| Compound | Space group | Functional | Remark | Highest-frequency Γ mode without LO–TO splitting [cm⁻¹] |
|---|---|---|---|---|
| InAl4As3Sb2 | C2 | DFT-PBEsol | without LO-TO splitting | 340 |
| rubidium potassium hydride (Rb4KH5) | R-3m | DFT-PBEsol | without LO-TO splitting | 739 |
| intermetallic Ti3Pd7 | C2/m | DFT-PBEsol | without LO-TO splitting | 247 |
| intermetallic CaIrGaAl | C2/m | PET-OMAD-S (machine-learned potential) | without LO-TO splitting | 323 |
| La3IrPt2 | C2/m | DFT-PBEsol | without LO-TO splitting | 156 |
| intermetallic TiTaMn | I4mm | DFT-PBEsol | without LO-TO splitting | 289 |
| titanium mercury bromide (Ti2HgBr4) | C2/m | DFT-r2SCAN | without LO-TO splitting | 326 |
| Fr4OCl2 | I4/mmm | DFT-PBEsol | without LO-TO splitting | 185 |